- glassy InGaZnO$_{4}$, Zn atom (neighbours O at 1.97, 1.99, 2.02, 2.23 and 2.33 Å; nearest metal Zn at 2.78 Å; 3.89 Å from the defect) at interstitial H (charge +1; as a hydroxyl; nearest metals Ga at 2.3 Å, Ga at 2.4 Å, Zn at 2.6 Å, Zn at 2.6 Å and Ga at 2.9 Å): DFT-r2SCAN (remark: such values missed their lab check; a learned potential made the glass) C_Q(⁶⁷Zn) 17.7 MHz, quadrupolar asymmetry parameter η$_{Q}$ 0.05